| Crystal | Symmetry | Functional | Volume [Å3/atom] |
|---|---|---|---|
| AlGa4NAs4 | R3m | PET-OMAD-S (machine-learned potential) | 20.0 |